First-principles data

We ran DFT-r2SCAN on Ba₂ZnGa [P2₁/m] and found that its volume is 34.4 Å³/atom.
When Th₂CN (10-14) [R-3m] is calculated with DFT-r2SCAN, the surface energy is 0.98 J m-2.
When Cs₃ScSe₃ [C2/m] is calculated with DFT-HSE06, the calculated energy gap is 3.19 eV.
We ran DFT-r2SCAN on Fe₁₃Co₃ [P4/mmm] and found that its density is 8.15 g/cm3, its formation energy with respect to competing phases is 7 meV atom⁻¹, its cohesion energy is 4.77 eV atom⁻¹ and its density of states at the Fermi energy is 0.45 per eV per atom.
We ran a hydrogen-like model (on r2SCAN+rVV10's band mass) on Ge-site Na (Na(Ge)) in Sc₂GeTe₄ [C2/m] (remark: a hydrogen-like estimate) and found that its acceptor CTL w.r.t. VBM is 0.00 eV and its ionisation energy of the defect's deepest level with respect to the closer band edge is 0.00 eV.
We ran DFT-HSE06 on MnSi₁₅N₃₂ [R-3] and found that its calculated energy gap is 3.43 eV.
When zinc-blende InAs [F-43m] is calculated with HSE06+D3, the calculated energy gap is 0.60 eV. Experiment gives InAs (F-43m) a band gap of 0.36 eV (300 K).
When LaNi₄O(AsO₃)(AsO₄)₂ [P1] is calculated with DFT-r2SCAN, the calculated Eg^dir is 1.46 eV.
We ran r2SCAN+U on Ga₄V₂O₉ (0001) [P-3c1] and found that its surface energy is 1.22 J m-2.
We ran DFT-r2SCAN on YUPd₆ (112) [P4/mmm] and found that its vacuum work function is 4.04 eV.
We ran the study of doping limits (r2SCAN, against HSE06's band edges) on Sc₂O₂(SO₃) [P2₁/c] and found that its p-type pinning level E_pin − E_VBM is 1.40 eV.
We ran DFT-r2SCAN on β1-Cu₃Al [Fm-3m] and found that its density is 7.48 g/cm3, its formation energy with respect to competing phases is 17 meV atom⁻¹, its cohesion energy is 4.00 eV atom⁻¹ and its density of states at the Fermi energy is 0.26 per eV per atom.
When IrPSe [P213] is calculated with DFT-r2SCAN, the magnetic moment per atom is 0.00 μ_B/atom.
We ran DD-RSH-CAM on Ca₄V₂O₉ [P-3c1] and found that its calculated energy gap is 5.16 eV.
When Sc₄Sb₂O [I4/mmm] is calculated with r2SCAN+rVV10, the heat of formation is -1.60 eV atom⁻¹.
When a neutral Te vacancy defect (Vac(Te)) in Mg₃HgTe₄ [I-42m] is calculated with r2SCAN+rVV10, the total magnetic moment difference (cell with one vacancy minus perfect cell) is 0.00 μ_B.